DFT results

## RuPtP (F-43m), +1% biaxial strain in the (110) plane, other dimensions held
MGGAC results
DOS within ~0.2 eV of EF: 0.335 states/eV per atom
average Fermi velocity: 8.607 10⁵ m/s

## SrHOCl (C2/m)
PBEsol+D3(BJ) results
theoretical Eg: 4.7 eV